[r2SCAN] amorphous InGaZnO4 (cooled at 270 K/ps), O atom (bonded to 3 In and 1 Zn; 2.89 Å from the defect) at an O vacancy holding one H (charge +1; as H on metal; the missing O was bonded to 2 In and 2 Zn; nearest metals In at 1.9 Å, In at 2.4 Å, Zn at 2.8 Å, Zn at 2.8 Å and Zn at 3.0 Å) (remark: such values missed their lab check; a learned potential made the glass): ¹⁷O quadrupole coupling C_Q (eQV_zz/h) = -2.23 MHz, asymmetry parameter of the nuclear quadrupole interaction = 0.38
[ωB97X-D3(BJ)] post-reaction complex for the gas-phase ligand metathesis AlF3 + Al(CH3)3 → Al(CH3)F2 + Al(CH3)2F, singlet state: distance between the Al and F atoms whose bond is broken in the reaction = 1.81 Å, Al-F MBO (bond broken on reaction) = 0.61, distance between the Al and C atoms whose bond is broken in the reaction = 4.15 Å, Al-C MBO (bond broken on reaction) = 0.00, aluminum–carbon distance for the bond that the reaction forms = 1.92 Å, Mayer bond order of the new Al–C bond made by the reaction = 1.15